Q: What does r²SCAN+rVV10 give for an N atom (bonded to H and 2 C, and to Si of the surface) of intact adsorbed HNMe2 on pristine p(2×2)-reconstructed Si(100) with buckled dimers (adsorbate coverage of 0.85 per nm²)?
A: The r(N-H) is 1.03 Å, the minimum bond distance r_min(N–C) is 1.48 Å, the longest N-C bond distance is 1.49 Å, the nitrogen–silicon bond distance to the surface is 1.94 Å and the height above the topmost non-hydrogen atom of the adsorbate-free surface is 1.4 Å.

Q: What does PBEsol on rescaled r²SCAN geometries give for cleavage through a sheet of interstitial C in the (111) plane of Al (Fm-3m) (3.63 C per nm² or 1 per 4 primitive cells of the plane, neutral cell, cut between atomic planes 2.30 Å apart) (remark: not checked against measurements)?
A: The change in work of separation per C solute atom vs. the undoped crystal, without surface relaxation is 0.77 eV, the ideal cleavage strength (rigid separation, estimated at the opening where the r2SCAN stress peaks) is 15.2 GPa and the relative shift of the maximum traction from the pure-crystal value, estimated at the opening of maximum traction in r2SCAN is 25.0 %.

Task: estimate the rev-vdW-DF2 result for the band of the O-C stretch of CH3 bonded to O (mixed with the skeletal bend at Si bonded to C and three O; Si-O stretch of O bonded to C and Si; the higher in wavenumber of 2 such; one mode per cell) at the reacting site after the step O-H* + SiPh(OMe)3 → O-SiPh(OMe)2* + MeOH on a-SiO₂ terminated by OH at an areal density of 4.1 nm⁻² (lateral cell size 1.5 nm²) (remark: such values missed their lab check in r2SCAN+rVV10; one small patch, and a learned potential made the glass; the product may have lower forms).
Answer: harmonic vibrational wavenumber ν̃ 1077 cm-1

Task: estimate the ωB97X-D3(BJ) result for gaseous Mo(CO)3(CNMe)⁻ (doublet, anion of: tricarbonyl(methyl isocyanide)molybdenum).
Answer: Mo partial atomic charge (Hirshfeld) 0.19 e, lowest Hirshfeld charge on any carbonyl ligand -0.30 e, most positive Hirshfeld fragment charge of any coordinated CO -0.29 e, Hirshfeld charge on the methyl isocyanide ligand -0.30 e, integrated spin density on the Mo atom (Hirshfeld partitioning) 0.36 and lowest spin population on any one carbonyl ligand from Hirshfeld analysis -0.02

Q: What does HSE06 (partly with r²SCAN force constants) + T-matrix and Boltzmann transport give for a La substitutional on C (LaC) in 3C-SiC (F4̄3m) (q = +3, La relaxed off-site, no electron–phonon scattering, defect density 1e20 cm⁻³) (remark: the same calculation in r2SCAN missed its lab check on dopants that give free carriers; the defect's scattering is probably a little low; may not be converged in the phonon mesh; from a small supercell, whose images affect the defect strongly)?
A: The phonon thermal conductivity k_ph at 300 K for a Casimir length of 20 nm is 24.9 W/mK, the phonon thermal conductivity k_ph at 300 K for a Casimir length of 100 nm is 45.3 W/mK and the phonon thermal conductivity k_ph at 300 K for a Casimir length of 1000 nm is 63.2 W/mK.

Task: estimate the r²SCAN+rVV10//rev-vdW-DF2 result for the reaction Ni(Me-amd)* → Ni(CH3NC(CH3)NCH2)* + H* on Ni(111) (Me-amd: N,N'-dimethylacetamidinate) (remark: the same calculation in rev-vdW-DF2 missed its lab check).
Answer: E_TS − E_IS, with the adsorbed reactant as initial state 0.79 eV

Q: What does r2SCAN meta-GGA give for a Cu substitutional on N (CuN) in TiN (Fm3̄m)?
A: The net Bader charge of copper is -1.10 e, the local magnetic moment on Cu is 0.0 μB, the trace of the relaxation volume tensor is 9.5 Å³ and the minimum Cu-Ti distance is 2.29 Å.

Task: estimate the harmonic transition-state theory on r²SCAN+rVV10//rev-vdW-DF2 result for the conversion of adsorbed RhHCl₂ and adsorbed hydrogen into adsorbed RhCl₂ and adsorbed H₂ on Al/Rh-terminated RhAl(110) (remark: the same calculation in rev-vdW-DF2 missed its lab check on barriers).
Answer: common logarithm of the rate constant of the forward reaction in s⁻¹ per site, at 200 °C and unit coverages 4.7, common logarithm of the rate constant of the forward reaction in s⁻¹ per site, at 300 °C and unit coverages 6.3, common logarithm of the rate constant of the forward reaction in s⁻¹ per site, at 400 °C and unit coverages 7.3 and log10 of the reverse rate constant in s⁻¹ at 300 °C, per site at unit coverages 7.9

Q: What does r2SCAN meta-GGA give for the fcc Al(111) / MnP-type NiSi(010) junction (listed from the bottom up, matched at 4:1 surface cells, strained by up to 2.2%, each crystal's close-packed rows turned from the last one's by 14°) (remark: an idealized interface)?
A: The Al–NiSi interlayer spacing (Al bottom, NiSi top) is 2.00 Å, the shortest cross-interface Al-Si distance, bottom Al to top NiSi is 2.52 Å and the shortest cross-interface Al-Ni distance, bottom Al to top NiSi is 2.49 Å.

Q: What does B3LYP-D4/C-PCM give for the first intermediate in the aqueous cleavage of the Si-N bond of Si(OH)3-N(SiH3)2 (a cluster model of silicon nitride) by NH2OH (by its O) (3 further explicit waters, etchant at 1 mol/L, associative path; at this point: adduct)?
A: The internuclear distance of the scissile Si–N bond to the leaving group is 1.748 Å.

Task: estimate the HSE06 hybrid DFT result for NiMo₃B₃ (Cmcm) (crystal structure from r²SCAN, cell edges a, b, c in order of increasing length).
Answer: product of bulk resistivity and electron mean free path for current along a, with constant mean free path 15.9 ×10⁻¹⁶ Ω m², resistivity–mean free path product for transport along b, constant-λ approximation 13.7 ×10⁻¹⁶ Ω m², ρ₀λ product along c (constant mean free path approximation) 15.1 ×10⁻¹⁶ Ω m² and ρ×λ figure of merit (constant mean free path, from the isotropic average of the conductivity tensor) 14.8 ×10⁻¹⁶ Ω m²

Q: What does r²SCAN + spin-orbit coupling give for BaMg2Pb2 (P4/nmm) (r2SCAN structure)?
A: The average Fermi velocity is 8.48 ×10⁵ m/s.

Task: estimate the RPBE//rev-vdW-DF2 result for the reaction 1/2 [NiCl2]2(g) + 3/2 SiH4(g) → NiSi(s) + 1/2 SiCl4(g) + 3 H2(g) (remark: this method missed its lab check, putting depositions too far uphill).
Answer: electronic reaction energy ΔE_r -2.94 eV, ΔG at 200 °C with each gas at 1 bar -3.49 eV, ΔG at 300 °C with each gas at 1 bar -3.59 eV and ΔG at 400 °C with each gas at 1 bar -3.69 eV

Task: estimate the PW6B95-D3(BJ)//ωB97X-D3(BJ) result for the gas-phase reaction of IrCl(CO)₃ with H₂O giving the oxidative-addition product IrH(OH)Cl(CO)₃ (remark: the same calculation in ωB97M-V missed its lab check on activation energies).
Answer: enthalpy of the singlet transition state relative to the separated reactants at 298 K 190.9 kJ/mol

Task: estimate the B2GP-PLYP-D3(BJ)//ωB97X-D3(BJ) result for the dissociative attachment of a free electron to ZnH(NiPr₂) (gas phase, products Zn(NiPr₂)⁻ and H) (remark: not checked against measurements).
Answer: thermochemical threshold at 0 K 2.18 eV

Q: What does r2SCAN meta-GGA give for an O atom (bonded to 1 Ga and 3 Zn; 2.85 Å from the defect) at interstitial H (charge -1; as H on metal; nearest metals Zn at 1.6 Å, In at 2.5 Å, Zn at 2.7 Å, Zn at 3.0 Å and In at 3.1 Å) in a-InGaZnO₄ at a low density of 4.75 g/cm³ (remark: such values missed their lab check; a learned potential made the glass; usually not the lowest form at this charge; includes a lasting rearrangement of the glass)?
A: The ¹⁷O NMR quadrupolar coupling parameter C_Q is -1.21 MHz and the electric field gradient asymmetry parameter is 0.28.

Task: estimate the HSE06-D3//r²SCAN+rVV10 result for SiMe4 adsorbed on fluorinated α-Al2O3(0001), with 15.3 bridging F per nm² (molecular adsorption, coverage 0.73 nm⁻²) (remark: not checked against measurements).
Answer: energy of adsorption, negative when adsorption is favorable -0.39 eV

Task: estimate the collision theory for hard spheres 5 Å across result for the gas-phase abstraction Pt(CH3)2(cod) + Cl → Pt(CH2)(CH3)(cod) + HCl (cod: 1,5-cyclooctadiene) (remark: not checked against measurements; no saddle was found, and the real rate may be far lower).
Answer: log10 of an upper limit on the rate constant (cm³ molecule⁻¹ s⁻¹) at 100 °C in the high-pressure limit -9.4, log10 of an upper limit on the rate constant (cm³ molecule⁻¹ s⁻¹) at 200 °C in the high-pressure limit -9.4, log10 of an upper limit on the rate constant (cm³ molecule⁻¹ s⁻¹) at 300 °C in the high-pressure limit -9.3 and log10 of an upper limit on the rate constant (cm³ molecule⁻¹ s⁻¹) at 400 °C in the high-pressure limit -9.3

Task: estimate the PBE0-D3(BJ) on r²SCAN+rVV10 geometries result for one Kr atom in PSG with a 1:8 P:Si atomic ratio (modeled as Si₃₂P₄O₇₄) (guest in the most stable position of one cell, its centre 3.02 Å from the nearest atom of the empty glass, nearest guest–host pair Kr–O at 3.21 Å) (remark: not checked against measurements; the glass is a bond-switching model).
Answer: binding energy of the dissolved species in the host (free gas as zero, negative if bound) -0.18 eV

Q: What does r²SCAN-D4//ωB97X-D3(BJ) give for the ionizing electron–GeO(OH)₂ collision producing GeO(OH) + OH⁺ + 2e in the gas phase (remark: not checked against measurements)?
A: The thermochemical threshold at 0 K is 16.71 eV.

Task: estimate the r²SCAN with HSE06 band edges + a polaron self-interaction correction result for an Al substitutional on Si (AlSi) in zircon-type HfSiO₄ (under the most favourable growth conditions for the dopant, Δμ_Al = -6.62 eV and Δμ_Si = -7.1 eV relative to the elemental phases) (remark: not checked against measurements).
Answer: formation energy at the VBM for charge state 0 2.27 eV

Q: What does r2SCAN meta-GGA give for Cl substituting for Al at the coincidence interface of NiAl(110) with bcc Ta(110) (substituting on the most open Al site, one solute atom per 0.70 nm², matched at 2:3 surface cells, rotated by 0°, Ta strained by 0.1% and 0.1%) (remark: not checked against measurements; an idealized interface, with no sites tried inside the Ta)?
A: The solute segregation energy, referenced to a substitutional site in bulk NiAl (negative values favour segregation) is -1.75 eV.

Q: What does DFT-LDA give for Gd-substituted wurtzite GaN (33.3% cation-site substitution) ((0001) film, +3% biaxial strain, one Ga₃₂Gd₁₆N₄₈ SQS, single-domain) (remark: the same calculation in r2SCAN+rVV10 missed its lab check)?
A: The effective piezoelectric coefficient d33,f of a clamped film along the film normal is 10.53 pm/V.

Task: estimate the r²SCAN-D4/SMD//B3LYP-D4 with no outer waters and a literature proton hydration energy result for [Fe(OH)₂(H₂O)₄]⁺(aq) = [Fe(OH)₃(H₂O)₃](aq) + H⁺(aq) (remark: the same calculation in ωB97M-V/SMD missed its lab check; the method's mean absolute error on like measurements is 4.0 log units).
Answer: negative base-10 logarithm of the acid dissociation constant at 25 °C 6.4

Q: What does DD-PBE0 on HSE06 geometries give for Mn on Ga's site in β-Ga2O3 (C2/m) (charge +1, spin 3/2, on the Ga site with 6 O at a mean 2.00 Å, about Cs symmetry, nucleus: Ga with 6 O at 1.92 to 2.13 Å, 3.1 Å from the atom with the most spin, mean of 2 alike) (remark: the isotropic part lacks core polarization)?
A: The ⁶⁹Ga isotropic hyperfine coupling is 11.0 MHz and the anisotropic part (A∥ − a_iso)/2 of the ⁶⁹Ga hyperfine interaction is 0.99 MHz.

Q: What does r²SCAN+rVV10 with HSE06 band edges give for interstitial Co (Coᵢ) in ordered In₀.₇₅Al₀.₂₅As (P4̄3m) (atomically ordered alloy) (remark: a lower state may be missing; a further charge may be stable)?
A: The lowest stable charge state q is 0.00 e.

Task: estimate the GGA-PBEsol result for rutile-type TiO₂ with 1 Hf substituted for Ti per 8 formula units ((001) film, 0% biaxial strain, space group C2/m, ideal rutile axes with a ≤ b) (remark: the same calculation in PBEsol on the r2SCAN+rVV10 structure missed its lab check).
Answer: electronic contribution to the permittivity along a 6.69, optical dielectric constant along the b axis 6.69 and high-frequency dielectric constant along c 8.05

Task: estimate the ωB97M-V//r²SCAN+rVV10 result for the reaction O-H* + Hf(MeCp)2Me(OMe) → O-Hf(MeCp)2(OMe)* + CH4 (Hf(MeCp)2Me(OMe) = methoxo(methyl)bis(methylcyclopentadienyl)hafnium) at a full inhibitor layer of butanethiol (bound by BuSH + OH* → C4H9S* + H2O; 3.3 per nm²), less one molecule per cell, on a-HfO₂ with an OH site density of 6.7 sites/nm² (lateral cell area: 1.19 nm²) (remark: not checked against measurements; one patch of a glass that a learned potential made).
Answer: E_TS relative to the separated reactants -0.48 eV, energy barrier with respect to the adsorbed state 0.60 eV, shift of the transition-state energy by the inhibitor, inhibited less uninhibited surface, each at its best site 0.01 eV, reaction energy before product desorption, relative to the separated reactants -2.65 eV and ΔE, separated reactants → separated products -2.56 eV

Q: What does r²SCAN-D4//ωB97X-D3(BJ) give for the ionizing electron–V(SH)₄ collision producing V(SH)₃ + SH⁺ + 2e in the gas phase (remark: not checked against measurements)?
A: The thermochemical threshold at 0 K is 13.25 eV.

Task: estimate the ωB97M-V//ωB97X-D3(BJ) result for gaseous SbMe2(SMe) (name: (methanethiolato)dimethylantimony) (remark: not checked against measurements).
Answer: vertical ionization potential 8.41 eV, adiabatic ionization energy 7.90 eV, EA (adiabatic) 0.04 eV and vertical detachment energy (VDE) of the anion 0.81 eV

Q: What does ωB97M-V//ωB97X-D3(BJ) give for gaseous AlOI (name: iodooxoaluminium)?
A: The O 2p character of the orbital vacated on vertical ionization is 86 %, the Al 3p character of the orbital vacated on vertical ionization is 9 % and the r_rms (ionized orbital, vertical ionization) is 1.1 Å.

Q: What does PBE0-D3(BJ)//ωB97X-D3(BJ) give for dissociative ionization of gaseous RuF₃Cl into RuF₃ + Cl⁺ + 2 e⁻ by electron impact (remark: not checked against measurements; a ground state's spin is unsure)?
A: The thermochemical threshold at 0 K is 15.46 eV.